## Si–H-terminated 4H-SiC(0001) (one H on each outermost Si), recoil ejection of SiH from the surface, 13.21 eV center-of-mass recoil of SiH along the outward normal, with its Si atom 1.49 Å below the highest atom and 3 Si-C bonds to the substrate, cell area 0.98 nm², T = 0 K, one trajectory
r2SCAN molecular dynamics results
outward normal displacement Δz of SiH at 100.53 fs: 3.52 Å
outward normal displacement Δz of SiH at 124.87 fs: 4.01 Å
outward normal displacement Δz of SiH at 150.03 fs: 4.50 Å